DFT results

amorphous In-Ga-O with In:Ga = 1:2, O atom (bonded to 2 In and 2 Ga; 2.41 Å from the defect) at an O vacancy (charge +2; the missing O was bonded to 1 In and 2 Ga; nearest metals Ga at 1.8 Å, In at 2.1 Å, Ga at 2.6 Å, Ga at 3.2 Å and In at 3.3 Å); DFT-r2SCAN (remark: such values missed their lab check; a learned potential made the glass; includes a lasting rearrangement of the glass); nuclear quadrupole coupling constant C_Q of ¹⁷O: 2.40 MHz; asymmetry parameter η of the electric field gradient tensor: 0.73
amorphous mixed oxide of indium, gallium and zinc in the atomic proportions 1:4:1, O atom (bonded to 3 Ga at 1.84 to 1.98 Å), no defects, quench #3; LAK on r2SCAN geometries (remark: such values missed their lab check; a learned potential made the glass); nuclear quadrupole coupling constant C_Q of ¹⁷O: 4.86 MHz
amorphous In-Ga-O with In:Ga = 1:1, O atom (bonded to 2 In and 1 Ga; 3.86 Å from the defect) at interstitial H (charge -1; as a hydroxyl; nearest metals Ga at 2.3 Å, Ga at 2.6 Å, In at 2.6 Å, Ga at 2.6 Å and In at 2.7 Å); DFT-r2SCAN (remark: such values missed their lab check; a learned potential made the glass; metals trap two of the electrons, and in HSE06 such forms are almost never as stable as charge +1; includes a lasting rearrangement of the glass); nuclear quadrupole coupling constant C_Q of ¹⁷O: 5.27 MHz; asymmetry parameter η of the electric field gradient tensor: 0.34
amorphous mixed oxide of indium, gallium and zinc in the atomic proportions 1:2:1, O atom (neighbours Ga at 1.81 Å (which has 4 O), In at 2.07 Å (4 O), In at 2.42 Å (6 O); 2.03 Å from the defect) at an O vacancy (charge +2; the missing O was bonded to 1 In and 2 Ga; nearest metals Ga at 2.0 Å, In at 2.4 Å, Ga at 3.0 Å, Ga at 3.1 Å and Ga at 3.2 Å); HSE06 on r2SCAN geometries (remark: such values missed their lab check; a learned potential made the glass); nuclear quadrupole coupling constant C_Q of ¹⁷O: 6.38 MHz; asymmetry parameter η of the electric field gradient tensor: 0.38
amorphous In-Zn-O with In:Zn = 1:3, O atom (bonded to 4 Zn at 1.91 to 2.01 Å), no defects, quench #7; LAK on r2SCAN geometries (remark: such values missed their lab check; a learned potential made the glass); nuclear quadrupole coupling constant C_Q of ¹⁷O: -1.98 MHz
amorphous mixed oxide of indium, gallium and zinc in the atomic proportions 2:3:1, O atom (bonded to 2 In and 1 Ga; 3.76 Å from the defect) at an O vacancy (charge +2; the missing O was bonded to 1 In and 2 Ga; nearest metals Ga at 2.2 Å, In at 2.2 Å, Ga at 2.8 Å, Zn at 3.0 Å and In at 3.1 Å); HSE06 on r2SCAN geometries (remark: such values missed their lab check; a learned potential made the glass); nuclear quadrupole coupling constant C_Q of ¹⁷O: 5.26 MHz
amorphous In-Ga-O with In:Ga = 3:1, O atom (bonded to 3 In; to 4 In without the defect; 3.24 Å from the defect) at an O vacancy with one H 3.6 Å away (charge -1; as H on metal; the missing O was bonded to 3 In and 1 Ga; the metals nearest to the vacant site are Ga at 1.3 Å, In at 1.7 Å, In at 2.6 Å, In at 2.6 Å and In at 3.7 Å); DFT-r2SCAN (remark: such values missed their lab check; a learned potential made the glass; metals trap two of the electrons, and in HSE06 such forms are almost never as stable as charge +1); nuclear quadrupole coupling constant C_Q of ¹⁷O: 5.42 MHz; asymmetry parameter η of the electric field gradient tensor: 0.63
amorphous mixed oxide of indium, gallium and zinc in the atomic proportions 1:3:2, O atom (bonded to 2 Ga and 1 Zn; 2.85 Å from the defect) at interstitial H (charge -1; as H on metal; nearest metals Ga at 1.6 Å, Zn at 2.3 Å, Zn at 2.4 Å, Ga at 2.7 Å and Zn at 3.1 Å); DFT-r2SCAN (remark: such values missed their lab check; a learned potential made the glass; usually not the lowest form at this charge; the sign means little, as η is near 1); nuclear quadrupole coupling constant C_Q of ¹⁷O: -4.10 MHz; asymmetry parameter η of the electric field gradient tensor: 0.95